Relaxed structures from a DFT study of these cases:
- an O vacancy with added NH near the interface of amorphous SiO2 on β-Ga2O3(-201)
- an O vacancy near the interface of amorphous SiO2 on β-Ga2O3(-201)

They can include metastable forms and reference structures, such as a clean host or a free molecule. Learned potentials proposed many of the starting structures, and made any amorphous part.

A periodic cell (Ga60HNO155Si33, charge +2, net moment 2 μB), relaxed in HSE06:
250
Lattice="10.5862 0 0 0.3246 10.5813 0 0 0 27.0751" pbc="T T T"
Ga 4.104 6.84 0.29
Ga 7.993 0.603 0.361
Ga 10.267 2.908 0.629
Ga 1.751 4.787 0.704
O 9.768 1.134 0.86
O 3.512 5.175 0.878
O 5.816 7.185 0.921
O 8.043 9.419 0.925
O 1.441 3.036 1.114
O 8.96 6.542 1.062
O 2.087 0.369 1.216
Ga 6.374 8.847 1.312
O 10.758 8.902 1.277
O 6.918 1.643 1.413
O 3.041 8.01 1.379
O 4.148 2.41 1.54
O 6.275 4.496 1.506
O 5.148 10.137 1.544
O 9.072 3.865 1.58
O 0.829 5.997 1.701
Ga 0.116 0.079 2.28
Ga 7.443 3.241 2.272
Ga 4.551 4.245 2.302
Ga 6.615 6.141 2.341
Ga 9.031 8.467 2.283
Ga 5.397 1.141 2.445
Ga 1.48 7.568 2.426
Ga 3.515 9.62 2.391
Ga 2.356 2.092 2.463
Ga 9.688 5.477 2.544
O 7.197 8.008 2.982
O 0.734 1.528 3.333
O 2.969 3.693 3.349
O 1.715 9.34 3.326
O 9.524 10.054 3.287
O 3.496 0.821 3.435
O 5.675 2.857 3.437
O 5.095 5.74 3.421
O 10.028 7.296 3.424
O 7.953 5.321 3.46
O 6.396 0.081 3.693
O 8.486 2.281 3.659
O 0.138 4.373 3.717
O 4.535 8.579 3.675
O 2.331 6.536 3.771
Ga 8.064 0.598 4.223
Ga 10.174 2.709 4.217
Ga 1.833 4.836 4.234
Ga 4.028 6.927 4.28
Ga 6.201 9.021 4.285
Ga 1.527 9.439 5.232
Ga 3.401 0.95 5.312
Ga 5.576 3.074 5.283
Ga 7.761 5.225 5.305
Ga 9.918 7.337 5.292
O 7.265 3.544 5.849
O 1.022 7.779 5.833
O 3.211 9.852 5.829
O 5.088 1.398 5.867
O 9.452 5.659 5.88
O 0.042 0.044 6.036
O 6.576 6.414 6.04
O 8.717 8.522 6.018
O 7.89 0.72 6.084
O 2.241 2.149 6.079
O 10.066 2.815 6.079
O 4.421 4.262 6.069
O 1.67 4.921 6.086
O 3.843 7.048 6.111
O 6.01 9.16 6.098
Ga 6.086 0.363 7.137
Ga 0.673 1.571 7.1
Ga 8.282 2.466 7.11
Ga 2.873 3.685 7.107
Ga 10.484 4.558 7.099
Ga 5.04 5.793 7.101
Ga 2.064 6.686 7.075
Ga 7.192 7.925 7.117
Ga 4.22 8.81 7.123
Ga 9.383 10.052 7.077
O 9.485 1.236 8.131
O 1.075 3.325 8.142
O 8.925 3.98 8.147
O 3.258 5.434 8.1
O 0.519 6.093 8.109
O 5.435 7.552 8.097
O 2.66 8.221 8.093
O 7.595 9.685 8.105
O 4.84 10.366 8.116
O 6.736 1.891 8.168
O 1.693 0.503 8.341
O 6.072 4.721 8.341
O 8.222 6.831 8.327
O 10.399 8.956 8.269
O 3.897 2.636 8.367
Ga 9.926 7.28 8.835
Ga 3.367 0.97 8.946
Ga 7.753 5.153 8.922
Ga 1.499 9.403 8.87
Ga 5.57 3.07 8.985
Ga 3.089 5.569 9.944
Ga 5.259 7.656 9.946
Ga 9.337 1.359 10.002
Ga 0.911 3.433 10.009
Ga 7.425 9.826 9.965
O 9.133 10.259 10.436
O 4.786 5.97 10.473
O 6.945 8.126 10.476
O 0.441 1.767 10.588
O 2.589 3.916 10.556
O 4.128 8.893 10.632
O 1.981 6.784 10.746
O 9.794 7.298 10.687
O 1.292 9.44 10.704
O 5.978 0.396 10.848
O 3.257 1.185 10.793
O 7.613 5.199 10.795
O 5.493 3.195 10.871
O 10.328 4.559 10.931
O 8.223 2.407 11.094
Ga 7.973 7.016 11.616
Ga 10.207 9.195 11.618
Ga 0.456 6.177 11.684
Ga 5.722 4.936 11.792
Ga 2.642 8.361 11.752
Ga 4.637 10.381 11.803
Ga 1.466 0.733 11.925
Ga 6.577 1.849 11.935
Ga 3.542 2.874 11.869
Ga 8.76 4.058 11.96
O 8.662 8.626 12.48
O 2.939 10.033 12.644
O 10.39 0.168 12.684
O 6.356 6.459 12.654
O 4.81 1.625 12.845
O 4.185 4.409 12.826
O 0.707 7.868 12.828
O 1.994 2.325 12.902
O 8.97 5.921 12.939
O 1.405 5.153 12.982
O 3.616 7.266 12.989
N 5.666 9.371 13.115
O 6.989 3.65 13.165
O 9.712 3.019 13.345
O 7.517 0.731 13.358
Ga 9.243 1.263 13.514
Ga 7.487 9.475 13.546
Ga 3.07 5.67 13.585
Ga 0.861 3.539 13.7
Ga 5.341 7.604 13.726
H 4.732 1.628 13.803
Si 8.428 6.56 14.413
O 7.407 7.829 14.541
Si 0.568 7.867 14.459
Si 6.997 3.875 14.814
O 1.674 6.841 15.041
O 9.795 7.204 15.033
O 0.864 9.37 14.961
O 7.814 5.237 15.156
O 0.77 4.167 15.416
O 4.826 7.223 15.415
O 9.352 0.56 15.498
O 7.653 2.541 15.501
O 5.502 3.955 15.465
O 3.149 5.147 15.631
Si 1.509 5.478 15.938
Si 0.557 10.468 16.089
O 1.231 1.145 16.266
Si 8.123 1.296 16.403
O 3.286 2.787 16.399
Si 4.2 4.114 16.399
O 6.939 0.297 16.849
Si 4.873 8.026 16.772
O 3.938 9.377 16.822
O 6.405 8.469 17.129
Si 2.177 2.018 17.294
O 0.938 5.917 17.348
O 0.45 9.642 17.443
O 8.944 1.725 17.697
O 4.505 4.595 17.911
O 4.272 7.157 18.014
Si 6.787 9.767 17.997
O 3.088 1.071 18.197
O 8.102 4.125 18.184
O 1.336 2.954 18.309
Si 3.839 10.117 18.276
Si 10.773 6.268 18.743
O 9.154 6.403 18.71
Si 4.886 5.913 18.824
O 6.487 6.115 18.819
O 5.398 10.129 18.799
Si 8.479 2.722 18.877
Si 0.987 9.235 18.929
O 8.02 9.516 19.015
Si 7.911 5.446 19.109
O 2.577 9.479 19.094
O 0.759 7.676 19.227
O 7.118 2.157 19.55
Si 0.665 3.454 19.715
O 0.586 5.066 19.725
O 9.761 2.832 19.839
O 10.554 10.092 19.858
O 4.309 5.885 20.331
Si 9.007 9.778 20.286
O 7.911 4.943 20.642
O 1.458 3.052 21.035
O 8.086 0.418 21.132
Si 6.943 1.538 21.05
O 5.475 0.896 21.254
O 9.112 8.533 21.313
O 3.314 10.28 21.733
Si 4.399 5.584 21.941
Si 7.302 4.337 22.021
O 7.324 2.72 22.075
Si 4.146 0.804 22.172
O 3.545 2.279 22.246
O 5.744 4.721 22.16
Si 2.349 3.334 22.348
O 3.044 4.789 22.349
O 0.888 8.785 22.549
Si 9.83 8.637 22.77
Si 2.162 9.778 22.823
O 4.522 6.869 22.927
O 8.262 4.908 23.175
O 1.183 0.583 23.301
O 9.276 9.98 23.509
O 9.326 7.329 23.579
O 4.61 0.454 23.679
O 1.442 3.104 23.7
O 3.057 9.198 24.034
Si 8.268 6.211 24.127
O 6.737 6.647 24.259
Si 0.9 1.73 24.371
Si 5.217 7.153 24.393
O 9.91 1.603 24.726
O 5.492 8.726 24.741
Si 4.402 9.883 24.653
Si 8.984 0.246 24.878
O 8.713 5.788 25.609
O 4.283 6.603 25.582
O 7.669 0.734 25.653
O 1.634 1.443 25.811
O 9.909 9.727 25.936
O 4.061 10.511 26.115
O 10.801 7.241 26.323
O 1.789 9.383 26.348
Si 2.234 0.185 26.648
O 10.711 4.643 26.729
Si 0.353 8.792 26.695
Si 9.774 6.046 26.767
